According to r²SCAN+rVV10, a surface O atom (bonded to Si, and to Zr of the adsorbate; 0.4 Å below the adsorbate-free surface's top heavy atom) beside reacted Zr(NEtMe)4 (turned into C12H34N4Zr (with H2 from the slab, on O)) on amorphous SiO2 bearing 4.1 OH groups per square nanometer (surface concentration Γ = 0.69 nm⁻²) (remark: one small patch, and a learned potential made the glass; the surface is metastable, as it has a lower form; other products may be lower) has an oxygen–silicon bond length of 1.60 Å and a bond length between surface O and adsorbate Zr of 1.98 Å.